Simulation summary

SrHfO3 perovskite with combined Bi_Sr and K_Sr substitution (1 and 1 per 8 f.u.), lowest-energy ordering sampled, stress-free Pm structure
functional: r2SCAN+rVV10
remark: not checked against measurements
ECN of Bi: 6.8
maximum displacement d_max of Bi from its ideal site: 0.36 Å
average K bond length: 2.860 Å
minimum bond length around K: 2.617 Å
ECN of K: 9.5
maximum displacement d_max of K from its ideal site: 0.06 Å